First-principles data

Task: estimate the r2SCAN result for ScCuGeS4 in I-4, no. 82 (remark: doubtful).
Answer: hole eff. mass (directional harmonic avg.) 2.620 m_e